Computed values

cadmium telluride (CdTe), silicon atom occupying a cadmium lattice site (Si(Cd)) by r2SCAN+rVV10 → Bader charge of the Si atom (defect charge +2) 0.81 e, Bader charge of the Si atom (defect charge +1) 0.60 e, Bader charge of the Si atom (defect charge 0) 0.50 e
β-Si3N4(0001) with 6.0 F and 6.0 NH per nm², top Si atom (originally bonded to 3 N and 1 F) carrying 1 tfac (the surface has 1 F fewer; tfac = trifluoroacetylacetonate), 1.50 nm² cell by r2SCAN+rVV10 → Bader charge of the Si atom 3.25 e, total Bader charge of the ligands -0.85 e, outward displacement of the Si atom 0.00 Å, length of the Si atom's shortest bond to the surface 1.69 Å, number of the Si atom's remaining bonds to the surface 3